Computed values

HSE06 predicts that a fluorine–fluorine defect pair (F_i–F_i) in monoclinic ZnGaInO4 in No. 10 (ordered-cation model, N↑ − N↓ equivalent to 0 μB at q = 0 and 1 μB at q = -1, q = 0 not in its lowest-energy configuration but a metastable one) (remark: it has rearranged away from the named sites; one charge is never the lowest (negative U)) has a mass-weighted displacement ΔQ between the charge states (0/-1) of 10.86 amu^½ Å and a largest displacement of an atom between the charge states (0/-1) of 1.74 Å.

RPBE//r²SCAN+rVV10 predicts that the reaction OH* + EtOH → OEt* + H2O (surface group's replacement) on rutile SnO2(110), hydroxylated with 4.7 terminal OH/nm² and 4.7 bridging OH/nm² (1.29 nm² simulation cell) (remark: not checked against measurements; sensitive to the slab's thickness) has an adsorption energy before reaction (negative if bound) of -0.12 eV, a reaction energy (from the separated reactants to the separated products) of 0.45 eV, a reaction energy (from the separated reactants to the separated products, at the best site found) of 0.31 eV, a reaction energy (from the separated reactants to the adsorbed products, before desorption) of 0.34 eV and a desorption energy of the gaseous product of 0.11 eV.

harmonic transition-state theory on r²SCAN+rVV10//rev-vdW-DF2 gives the dissociation of adsorbed N2O into adsorbed NO and N on the Ir(111) surface precovered with 1.9 MeCp ligands per nm² (periodic surface cell of 1.61 square nanometres) (remark: the same calculation in rev-vdW-DF2 missed its lab check on clean surfaces' barriers; the barrier may be too high, as the path starts above the reactants' lowest state) a log10 of the forward rate constant in s⁻¹ (200 °C) of 5.3, a log10 of the forward rate constant in s⁻¹ (300 °C) of 6.7, a log10 of the forward rate constant in s⁻¹ (400 °C) of 7.7, a log10 of the backward rate constant in s⁻¹ (300 °C, per site at unit coverages) of -2.9 and a log10 of the reaction probability per collision from the gas (300 °C, if the layer doesn't block it) of -0.8.

rev-vdW-DF2 predicts that a bilayer of BiTeI (Te-Bi-I from the bottom) in AbC AbC stacking (site letters run upward through the stack, cations lowercase and anions uppercase) (remark: not checked against measurements) has a valence band maximum relative to the vacuum above of -6.069 eV and a conduction band minimum relative to the vacuum above of -4.891 eV.

r²SCAN predicts that an ordered alloy with F on 1 of 8 N sites in TiN in Fm-3m (neutral Ti8N7F cell of symmetry Fm-3m, in tension along [100], other stresses relaxed) has a transverse strain (perpendicular to the load and to [010], at 15% tensile strain) of -2.5 % and a transverse strain (perpendicular to the load and to [010], at 17.5% tensile strain) of -2.9 %.

r²SCAN predicts that lateral Mo diffusion within the coincidence-lattice interface of Ir(111) on Ti-terminated TiN(111) (16:13 surface unit cells, twist angle 13.9°, in-plane strain in TiN of 0.8% and 0.8%) (remark: this method missed its lab check; an idealized interface; metastable, as the host can rebuild around the defect) has an energy of the pair of substitutional Mo and a vacancy on Ir sites above the most stable state of Mo there of 1.22 eV.

RPBE//r²SCAN+rVV10 gives the reaction B-N-H* + AlMe3 → B-N-AlMe2* + CH4 (next cycle's ligand exchange; following N-H* + BCl3 → N-BCl2* + HCl and then N-BCl2* + NH3 → N-BCl(NH2)* + HCl and then N-BCl(NH2)* + NH3 → N-B(NH2)2* + HCl; the grafted B is bonded to one NH of the surface) on β-Si3N4(0001) with 6.0 NH2 and 6.0 NH per nm² (1.50 nm² cell) (remark: not checked against measurements) an adsorption energy before reaction (negative if bound) of -0.53 eV, a reaction energy (from the separated reactants to the separated products) of -0.91 eV, a reaction energy (from the separated reactants to the separated products, at the best site found) of -1.18 eV, a reaction energy (from the separated reactants to the adsorbed products, before desorption) of -0.86 eV and a desorption energy of the gaseous product of -0.05 eV.

rev-vdW-DF2 gives an ordered monolayer of the thiol C4H10S (R-SH → RS* + H*, R = butyl, H* on a surface anion) on pristine AlN(10-10) (surface density 3.24 molecules per nm², 1 in each cell) (remark: not checked against measurements) a reaction energy per molecule (from the uncoated surface and the gas, negative if favourable) of -3.32 eV and a reaction energy per area (from the uncoated surface and the gas, negative if favourable) of -10.8 eV/nm².

r²SCAN predicts that Cl_i diffusion in cubic Nb in No. 229 (at the highest-energy saddle point for 3D diffusion, Cl coordinated by 8 Nb) has a shortest Cl-Nb distance of 2.33 Å, a distance of Cl from the nearest ideal Nb site of 1.86 Å and a length of Cl's hop of 1.66 Å.

PBE0-D3(BJ)//ωB97X-D3(BJ) gives the gas-phase ligand exchange Ni(dmap)2 + SiH(CH3)3 → NiH(dmap) + Si(CH3)3(OCH(CH2N(CH3)2)(CH3)) (dmap: 1-dimethylamino-2-propoxide) (remark: not checked against measurements; the saddle lies below the separated products) an activation enthalpy at 298 K (from separated reactants, triplet path) of 33.9 kJ/mol.

r²SCAN-D4/SMD//B3LYP-D4 predicts that aqueous-phase scission of the silicon–oxygen bond in Si(OH)F2-OSiH3 (a molecular model for SiO2) by HF (with 1 more explicit water and 1 M etchant, adduct-forming associative path) (remark: this method missed its lab check; a structure keeps a stray imaginary mode) has a Gibbs energy of the fourth transition state relative to the separated reactants (Si-O breaks, 25 °C) of 24.6 kJ/mol.

ωB97X-D3(BJ) gives the exit-channel complex of the gas-phase PtCl2(CO)2 + In(CH3)3 → Pt(CH3)Cl(CO)2 + In(CH3)2Cl ligand exchange (calculated as a singlet) an entropy at 298 K and 1 bar relative to the separated reactants of -174.1 J/(mol K), a Cl-In distance (additional bond between the two reactants) of 2.68 Å, a Cl-In Mayer bond order (additional bond between the two reactants) of 0.32 and a total Hirshfeld charge on the first reactant's atoms of -0.02 e.